DFT results

With r²SCAN+rVV10, we obtain for the etch step (*O)3Si(OH) + HCOOH(g) → (*O)2Si(OCHO)(OH) + *OH (HCOOH breaking the Si-O back bond) on amorphous SiO2 with 4.1 OH per nm² (at the Si that starts bonded to O at 1.59, O at 1.62, O at 1.64 and O at 1.65 Å, whose 1.62 Å bond breaks, 1.45 nm² cell) (remark: one patch of a glass that a learned potential made; one site of one small amorphous model; the saddle may be that of another motion; the surface is metastable, as it has a lower form; charges from the smooth valence density) an overall Bader (AIM) charge on the atoms of gas-phase origin at the TS geometry of -0.15 e.